Simulation summary

Formula & Space group & Case & Theory & Remark & Result \\
\hline
Al3 Ni1 Pt1 & #156 & - & DFT (LDA) & - & DOS near E$_{F}$ (about ±0.2 eV) 0.203 states/eV per atom \\
Fe2Pt3Co3 & P4mm & - & DFT (PBEsol) & - & unit-cell edge length a 3.736 angstrom; c 7.183 angstrom; density 14.47 g/cm³; mean NN distance 2.514 angstrom; smallest first-neighbour distance of platinum 2.547 angstrom; distance from Pt to its farthest first-shell neighbor 2.784 angstrom \\
O9 Pb3 Ti2 Zr1 & #65 & at 2 gigapascals & r2SCAN+rVV10 & - & conduction-band effective mass 0.74 m_e \\
Ge1 S2 Se2 Sn1 & - & two-dimensional crystal, biaxially strained in plane by +1.2% & DFT (PBEsol) & - & mean NN distance 2.522 angstrom; thickness between the outermost atoms 3.158 angstrom; smallest first-neighbour distance of germanium 2.486 angstrom; distance from Ge to its farthest first-shell neighbor 2.549 angstrom \\
Cd1 Hg3 S2 Te2 & #123 & at 3 gigapascals & MACE-MPA-0 (machine-learned potential) & - & atomic volume 24.5 Å³ per atom \\
La3Pb & Pm-3m & - & r2SCAN+SOC & without LO-TO splitting & highest phonon wavenumber at q = 0 (without LO–TO splitting) 99 cm⁻¹ \\
ThTi2O6 & C2/c & - & DFT (PBEsol) & - & conduction-band effective mass 2.74 m_e \\
HfZr3C4 & C2/m & - & DFT (r2SCAN) & - & density 8.036 g/cm³; mean NN distance 2.337 angstrom; unit-cell edge length a 11.01 angstrom; b-axis length 3.319 angstrom; c 5.748 angstrom; conventional unit cell angle β 100.0 degrees \\
Sr2ZrMoO6 & P4/mmm & - & DFT (PBEsol) & - & atomic volume 13.2 Å³ per atom \\
C7 Ta4 Ti2 W1 & #8 & under biaxial strain of -2.4% in the (001) plane, other dimensions fixed & DFT (LDA) & doubtful: the average over energy may be far from the value at the Fermi level itself, and can even change the other way & DOS near E$_{F}$ (about ±0.4 eV) 0.308 states/eV per atom \\
Te4 Ti1 Zr1 & - & two-dimensional crystal, biaxially strained in plane by +1.2% & r2SCAN+D3(BJ)-ATM & - & strain-induced change in total energy 2.641 meV/atom; mean in-plane 2D stress (positive = tensile) 0.778 N/m \\
Lu1 Ni2 Si2 & #139 & - & DFT (PBE) & - & DOS near E$_{F}$ (about ±0.2 eV) 0.601 states/eV per atom; unscreened plasma energy averaged over polarisation directions 5.058 eV; Drude ħω_p (ab-plane component) 4.490 eV; c-axis Drude plasma frequency 6.036 eV; orientationally averaged ρλ figure of merit 9.633 10⁻¹⁶ Ω m²; product of resistivity and electron mean free path in the ab plane 11.81 10⁻¹⁶ Ω m² \\